DFT results

When the carbon–fluorine complex (C_O–F_O) in sapphire (alumina) (charge 0, spin 1/2, about C1 symmetry, nucleus: O with 4 Al at 1.82 to 1.98 Å, 2.78 Å from the atom with the most spin) is calculated with HSE06 hybrid DFT, the ¹⁷O A-tensor eigenvalue of smallest magnitude is -19.3 MHz, the ¹⁷O principal hyperfine coupling constant (middle by magnitude) is -19.3 MHz, the largest-magnitude principal value of the ¹⁷O hyperfine tensor is -34.8 MHz and the core-polarization contribution to the ¹⁷O isotropic hyperfine coupling constant is 3.71 MHz.

We ran HSE06 hybrid DFT on the carbon–niobium complex (C_O–Nb_Zr) in monoclinic zirconia (charge -2, spin 1/2, on the O site with 4 Zr at a mean 2.21 Å, about C1 symmetry, nucleus: O with 2 Zr at 2.05 to 2.12 Å and 1 Nb at 2.10 Å, 2.1 Å from the atom with the most spin) and found that its ¹⁷O A-tensor eigenvalue of smallest magnitude is -1.25 MHz, its ¹⁷O principal hyperfine coupling constant (middle by magnitude) is 6.15 MHz, its largest-magnitude principal value of the ¹⁷O hyperfine tensor is 6.72 MHz and its core-polarization contribution to the ¹⁷O isotropic hyperfine coupling constant is 0.69 MHz.

We ran HSE06 hybrid DFT on the scandium–titanium complex (Sc_Hf–Ti_Hf) in ferroelectric orthorhombic hafnium oxide (charge 0, spin 1/2, about C1 symmetry, nucleus: O with 1 Ti at 2.03 Å, 1 Hf at 2.30 Å and 1 Sc at 2.38 Å, with the most spin) (remark: a lower, rearranged state exists; the electron may be partly the host's own) and found that its ¹⁷O A-tensor eigenvalue of smallest magnitude is 74.2 MHz, its ¹⁷O principal hyperfine coupling constant (middle by magnitude) is 75.2 MHz, its largest-magnitude principal value of the ¹⁷O hyperfine tensor is -298 MHz and its core-polarization contribution to the ¹⁷O isotropic hyperfine coupling constant is 108 MHz.